DFT results

crystal, symmetry, functional, remark, ΔE_mix vs. C2/m KLiSnS2 and C2/m CsLiSnS2 [meV atom⁻¹]
CsKLi2Sn2S4, "Cm, #8", r2SCAN+D3(BJ)-ATM, doubtful: it includes the strain energy of another functional's geometry, 12.73